Simulation summary

When interstitial B in 4H-SiC in P63mc (4H polytype, charge +1, no free-carrier scattering, 1e20 defects/cm³, averaged over directions) is calculated with PBEsol (partly with r²SCAN force constants) + T-matrix and Boltzmann transport (remark: the same calculation in r2SCAN missed its lab check on dopants that give free carriers; the defect's scattering is probably a little low; from a small supercell, whose images affect the defect strongly), the lattice thermal conductivity at room temperature with defect scattering from force-constant changes only (defect mass neglected) is 274 W/(m K).

When an O atom (bonded to 1 In and 2 Ga; to 1 In, 2 Ga and 1 Zn without the defect; 2.40 Å from the defect) at an O vacancy holding two H (charge +2; as one H on metal and a hydroxyl; the missing O was bonded to 2 In and 2 Zn; nearest metals In at 2.0 Å, In at 2.2 Å, Zn at 2.2 Å, Zn at 2.3 Å and Ga at 3.4 Å) in a-InGaZnO4 at a low density of 5.24 g/cm³ is calculated with HSE06 on r²SCAN geometries (remark: such values missed their lab check; a learned potential made the glass; the sign means little, as η is near 1), the ¹⁷O quadrupolar coupling constant C_Q is -4.59 MHz.

We ran optB88-vdW//r²SCAN+rVV10 on the reaction MoCl5 → MoCl4* + Cl* at a full inhibitor layer of acetylacetone (enol) (bound by Hacac + OH* → C5H7O2* + H2O; 3.0 per nm²), less one molecule per cell, on hydroxylated m-ZrO2(-111) with 4.5 × 10¹⁴ bridging OH/cm² (A = 1.33 nm² per cell) (remark: not checked against measurements; an unconfirmed saddle; the reference layer relaxed to a lower form) and found that its E_TS relative to the separated reactants is -1.57 eV and its transition-state energy difference between the inhibited and uninhibited surfaces (inhibited − uninhibited, each at its best site) is 1.15 eV.

When the model's 3 O atoms bonded to two Hf and one Si in the amorphous SiO2 on the channel's lower face in a stack of HfO2 on Si(001) with a nitrided SiO2 interfacial layer is calculated with PBEsol on HSE06 geometries (remark: atoms' shifts narrowly missed their lab check; one small model of the interface; includes this model's interface dipole), the average initial-state O 1s XPS shift from the mean binding energy inside the amorphous SiO2 on the top side of the channel is 0.41 eV, the min. ΔE_B(O 1s) (initial state, relative to mean E_B inside amorphous SiO2 on the channel top surface) is 0.20 eV and the highest O 1s binding-energy shift in the initial-state approximation, referenced to the average inside the amorphous SiO2 on top of the channel is 0.72 eV.

We ran scalar-relativistic r²SCAN on a two-atom system of uncharged Kr and Tl in free space (most stable electronic state found) and found that its E(HOMO) at a distance of 1.4 Å is -2.64 eV, its E(HOMO) at a distance of 1.5 Å is -2.62 eV, its E(HOMO) at a distance of 1.6 Å is -2.59 eV, its E(HOMO) at a distance of 1.8 Å is -2.53 eV, its E(HOMO) at a distance of 2 Å is -2.52 eV and its E(HOMO) at a distance of 2.2 Å is -2.54 eV.

When the band of the bend of OH bonded to Si (mixed with the Si-O stretch of OH bonded to Si; the lower in wavenumber of 2 such; 3 modes per cell) at the reacting site before the step O-H* + Si(nPr)Cl3 → O-Si(nPr)Cl2* + HCl on α-cristobalite SiO2(101) slab bearing 4.9 single silanols (≡Si-OH) per square nanometer of surface (in-plane cell area of 1.6 nm²) is calculated with DFT-PBEsol (remark: such values missed their lab check in r2SCAN+rVV10), the intensity-weighted centroid of the harmonic frequencies is 911 cm⁻¹.

We ran DD-r²SCAN on a Co_i center in monoclinic hafnium oxide (net spin moment: 2 μB for charge +1, 1 μB for charge 0, metastable defect configuration for charge +1) (remark: the host also self-traps holes; such barriers missed their lab check, and real ones can be far lower) and found that its Marcus activation energy for hole capture by the defect in charge state 0 is 2.47 eV.

When the gas-phase reaction SnCl3(NMe2) → SnHCl3 + MeN=CH2 is calculated with transition-state theory on PBE0-D3(BJ) (remark: not checked against measurements), the log10 of the HPL rate constant k∞ in s⁻¹ at 200 °C is -13.4, the log10 of the HPL rate constant k∞ in s⁻¹ at 300 °C is -8.7 and the log10 of the HPL rate constant k∞ in s⁻¹ at 400 °C is -5.4.

When the aqueous Si(OH)3-NHSi(CH3)3 + OH⁻ reaction (Si–N cleavage, SiCN cluster model) (3 additional explicit H₂O, etchant at 1 mol L⁻¹, associative reaction path) is calculated with r²SCAN-D4/SMD//B3LYP-D4 (remark: this method missed its lab check), the free energy of the pre-reaction complex with respect to the isolated reactants at 25 °C is -10.3 kJ/mol, the G(TS1) − G(separated reactants) for Si–O formation at 25 °C is 41.1 kJ/mol, the Gibbs energy change from the separated reactants to the first intermediate (adduct) at 25 °C is 24.4 kJ/mol, the ΔG(separated reactants → TS2) at 25 °C (H transfer) is 42.7 kJ/mol, the Gibbs energy ΔG of the 2nd intermediate (addition complex) relative to the infinitely separated reactants at 25 °C is 26.6 kJ/mol and the Gibbs free energy of TS3 (Si-N bond cleavage and H transfer) relative to the separated reactants at 25 °C is 29.0 kJ/mol.

When a Xe atom (bonded to Ni of the surface) of reacted XeF2 (split into Xe (on Ni) and 2 × F (on Si)) on bare NiSi(010), in the setting Pnma, whose b is the shortest axis (coverage 0.89 per nm²) is calculated with r²SCAN ΔSCF on r²SCAN+rVV10 geometries (remark: its lab check passed, but had no case like this; the thin slab distorts; the surface is metastable, as it has a lower form; other products may be lower), the Xe 3d5/2 binding energy (referenced to the Fermi level, calibrated to one measured line) is 670.20 eV.

When the gas-phase ion-pair formation e⁻ + AlCl2(NHMe) → AlCl(NHMe)⁺ + Cl⁻ + e⁻ is calculated with B2GP-PLYP-D3(BJ)//ωB97X-D3(BJ) (remark: not checked against measurements), the thermodynamic threshold energy at 0 K is 8.68 eV.

When the surface step CH2C* + O* → CHC* + OH* on the (0001) face of ruthenium is calculated with RPBE//rev-vdW-DF2, the reaction barrier referenced to the separately adsorbed reactants is 1.89 eV.